Simulation summary

At the HSE level, LiCdPS₄ [I4̄] shows a crystal density of 2.783 g/cm3, an average nearest-neighbour interatomic distance of 2.169 Å, a unit-cell edge length a of 6.000 Å, a c lattice constant of 9.233 Å and an average of the 4 shortest interatomic distances from the Li site of 2.442 Å.